First-principles data

ZrNi<sub>2</sub>Hg<sub>3</sub> in P6/mmm by r2SCAN (remark: doubtful: two programs disagree under PBEsol) -> wavenumber of the lowest-lying optical phonon at the Brillouin zone centre (negative if imaginary) -62.12 cm-1
RuCo<sub>2</sub>Ag in P3m1 by r2SCAN -> wavenumber of the lowest-lying optical phonon at the Brillouin zone centre (negative if imaginary) 62.88 cm-1
VP2 in C2/m by r2SCAN -> wavenumber of the lowest-lying optical phonon at the Brillouin zone centre (negative if imaginary) 223.8 cm-1
NiBiIn<sub>4</sub> in P4/mmm by r2SCAN -> wavenumber of the lowest-lying optical phonon at the Brillouin zone centre (negative if imaginary) 42.30 cm-1
SnGe<sub>2</sub>Sb<sub>2</sub>Te<sub>6</sub> in R3m by r2SCAN+rVV10 -> wavenumber of the lowest-lying optical phonon at the Brillouin zone centre (negative if imaginary) 24.85 cm-1
ZrWS<sub>2</sub>Te<sub>2</sub> in P3m1, at 6 GPa by rVV10 -> wavenumber of the lowest-lying optical phonon at the Brillouin zone centre (negative if imaginary) 32.28 cm-1
KLiTe in Pnma by PET-OMat-S (machine-learned potential) -> wavenumber of the lowest-lying optical phonon at the Brillouin zone centre (negative if imaginary) 50.67 cm-1
Cd<sub>3</sub>Hg<sub>2</sub>Te<sub>5</sub> in I-4m2 by PET-OMat-S (machine-learned potential) -> wavenumber of the lowest-lying optical phonon at the Brillouin zone centre (negative if imaginary) 23.03 cm-1
PtCu2Zn3 in P4/mmm, on the lattice of PtAu2Zn3 by PET-MAD-S 1.6 (machine-learned potential) -> wavenumber of the lowest-lying optical phonon at the Brillouin zone centre (negative if imaginary) 43.41 cm-1
NbNi<sub>4</sub> in I4/m by MACE-MPA-0 (machine-learned potential) -> wavenumber of the lowest-lying optical phonon at the Brillouin zone centre (negative if imaginary) 157.4 cm-1
Sc<sub>2</sub>AlGa in P4/mmm by PBEsol -> wavenumber of the lowest-lying optical phonon at the Brillouin zone centre (negative if imaginary) 33.96 cm-1
V<sub>2</sub>Pd in P4/nmm, at 6 GPa by PBEsol -> wavenumber of the lowest-lying optical phonon at the Brillouin zone centre (negative if imaginary) 95.45 cm-1